Calculated properties

amorphous ternary oxide containing indium and gallium in a mole ratio of 1 to 5, 13 non-hydroxyl O atoms (those within 4 Å of the defect) at interstitial H (charge +1; as a hydroxyl; nearest metals Ga at 2.4 Å, Ga at 2.5 Å, In at 2.5 Å, Ga at 2.7 Å and Ga at 3.3 Å)
functional: r2SCAN meta-GGA
remark: not checked against measurements; a learned potential made the glass; without the cell's charged background, about 0.2 eV higher per unit of positive charge
mean initial-state chemical shift in O 1s binding energy with respect to the same sites in the defect-free host: 0.12 eV

amorphous indium gallium zinc oxide with an atomic ratio of In:Ga:Zn = 3:2:1, 13 O atoms (those within 4 Å of the defect) at an O vacancy holding one H (charge +1; as H on metal; the missing O was bonded to 2 In, 1 Ga and 1 Zn; nearest metals In at 2.0 Å, In at 2.1 Å, Ga at 2.7 Å, Zn at 2.9 Å and Zn at 3.0 Å)
functional: r2SCAN meta-GGA
remark: not checked against measurements; a learned potential made the glass; without the cell's charged background, about 0.2 eV higher per unit of positive charge
mean initial-state chemical shift in O 1s binding energy with respect to the same sites in the defect-free host: -0.07 eV